First-principles data

formula  case  method  remark  result
amorphous-phase TiO₂  one triplet O2 molecule, at one cell's lowest site, centred 2.29 Å from the nearest atom of the undisturbed glass, closest contact O to O 2.48 Å, at rest  r²SCAN+rVV10  a learned potential made the glass; bonds of the glass change; the search can miss sites where the gas takes an electron or reacts  highest harmonic vibrational wavenumber of the guest in the rigid glass 1590 1/cm; harmonic vibrational frequency of the guest's 2nd highest mode with the glass atoms frozen 270 1/cm; 3rd highest harmonic frequency from the guest-only partial Hessian 250 1/cm; 4th highest harmonic vibrational wavenumber of the guest in the rigid glass 210 1/cm; 5th highest harmonic vibrational wavenumber of the guest in the rigid glass 150 1/cm; 6th highest harmonic vibrational wavenumber of the guest in the rigid glass 130 1/cm
amorphous-phase LaAlO₃  one He atom, at one cell's lowest site, centred 2.56 Å from the nearest atom of the undisturbed glass, closest contacts He to O 2.62 Å and He to O 2.62 Å, at rest  r²SCAN+rVV10  a learned potential made the glass  highest harmonic vibrational wavenumber of the guest in the rigid glass 370 1/cm; harmonic vibrational frequency of the guest's 2nd highest mode with the glass atoms frozen 320 1/cm; 3rd highest harmonic frequency from the guest-only partial Hessian 150 1/cm